DFT results

Q: What does PBEsol give for hexagonal Ni3Sn (4 GPa)?
A: The D(E) averaged from about 0.2 eV below to about 0.2 eV above EF is 0.565 states/eV per atom.